formula; functional; remark; Cu-I distance to the leaving ligand in the reactant [Å]; total Wiberg-Mayer bond order to the leaving ligand; relaxed force constant of the bond that breaks [N/m]; Bader charge on the leaving ligand in the reactant [e]; electronic dissociation energy to unrelaxed fragments [kJ/mol]
gas-phase reaction CuI2 → CuI + I; PBE0-D3(BJ); spin-orbit coupling is treated only roughly; 2.361; 0.71; 172; -0.26; 190